1. monoclinic Lu₂BiO₃F₃ in Cm, No. 8: hybrid DFT (HSE06) calculated band gap 5.03 eV